formula	symmetry	method	formation energy [eV/atom]
InGaP2	P-42c	r2SCAN	-0.43
BiSbSe3	P21/c	r2SCAN+D4	-0.32
Co2MgSc2	#127	r2SCAN	-0.10
MgLaPO	#129	HSE06	-2.16
Ba3C12O2	#164	r2SCAN	-0.67
LaRu2Ge2	I4/mmm	PBEsol	-0.68
WTa3Sn2MgLiO16	#1	r2SCAN	-2.60
TaMgON	#186	r2SCAN	-1.95
RuP3O9	#2	r2SCAN	-2.01
Al2Ru2Ca2B	#12	r2SCAN	-0.39
Pd15La4Na	#166	r2SCAN	-0.65
wurtz-stannite CdAg2GeSe4	-	r2SCAN+rVV10	-0.35